DFT results

* La₃Pt₂N₃P₂ (space group #139): DFT (r2SCAN) electronic density of states near the Fermi level (within about 0.2 eV) 0.299 states/eV per atom
* TiPd₂ (space group #139), under uniaxial strain of -3% in the [100] direction: WC electronic density of states near the Fermi level (within about 0.2 eV) 0.610 states/eV per atom, average Fermi velocity 3.524 10⁵ m/s